DFT results

formula, space group, functional, remark, ΔH_f [eV atom⁻¹]
Cu3Y2AlO6, "C2/m, No. 12", MACE-MPA-0 (machine-learned potential), -, -2.33
Mg5ZnSSe2Te3, "Pm, No. 6", MACE-MPA-0 (machine-learned potential), -, -0.99
YCd2BiO6, "R3, No. 146", DFT-PBEsol, -, -1.68
VMoP2, "Pmc21, No. 26", DFT-PBEsol, -, -0.81
CuInSi2O6, R32, SevenNet-0 (machine-learned potential), -, -1.76
PtTeCl2, "P-1, No. 2", GAM, doubtful: it includes the strain energy of another functional's geometry, -0.45
Cd2BaP2, "I4/mmm, No. 139", WC, -, -0.55
Hf2NbC3, "P-3m1, No. 164", OFR2, doubtful: it includes the strain energy of another functional's geometry, -1.02
Ca3Li2Zn2P4, "P-3m1, No. 164", PET-OMat-S (machine-learned potential), -, -0.87
Zn3CdP8, P1, SevenNet-0 (machine-learned potential), -, -0.23
KNaZn2Sb2, "P-3m1, No. 164", DFT (r2SCAN), -, -0.47
CaLaCoGa, F-43m, PET-OMat-S (machine-learned potential), not the ground state, -0.11